According to ωB97M-V//ωB97X-D3(BJ), the gas-phase dissociative ionization e⁻ + GaH2(OSiMe3) → GaH(OSiMe3)⁺ (rearranged) + H + 2 e⁻ (remark: not checked against measurements) has a thermodynamic threshold (T = 0 K) of 10.09 eV. At the r²SCAN with HSE06 band edges level, As on the O site in cubic strontium titanium oxide [Pm-3m, no. 221] (remark: this method missed its lab check on levels) shows a zero-phonon transition energy for hole capture by the q = -1 defect of 2.45 eV, a relaxation energy E_rel (hole capture, initial charge -1) of 0.73 eV, a mean phonon energy Eph for capture of a hole by the -1 charge state of 67 meV, a lower limit on the Huang–Rhys factor for hole capture by a center of charge -1 of 11.0, a classical activation energy for non-radiative capture of a hole by the defect with charge -1 of 1.01 eV and a FWHM at 300 K of the luminescence from hole capture by a centre of charge -1 of 0.56 eV.